{"compound": "low-density a-InGaZnO₄ model with ρ = 5.53 g·cm⁻³", "system": "O atom (bonded to 2 In, 1 Ga and 1 Zn; 3.04 Å from the defect) at an O vacancy holding one H (charge -1; as H on metal; the missing O was bonded to 1 In, 1 Ga and 2 Zn; nearest metals Zn at 1.9 Å, Ga at 1.9 Å, In at 2.3 Å, Zn at 2.4 Å and Ga at 3.5 Å)", "method": "LAK on r2SCAN geometries", "remark": "such values missed their lab check; a learned potential made the glass; it may ionize in a larger cell; metals trap two of the electrons, and in HSE06 such forms are almost never as stable as charge +1", "NQCC C_Q for ¹⁷O [MHz]": -3.51}